First-principles data

* ordered AlSb<sub>0.75</sub>As<sub>0.25</sub> [P-43m, cubic], interstitial Ag atom (Ag<sub>i</sub>), alloy with ordered site occupancies: DD-RSH-CAM r<sub>min</sub>(Ag–Al), charge state q = +1 2.78 Å, r<sub>min</sub>(Ag–Al), charge state q = 0 2.80 Å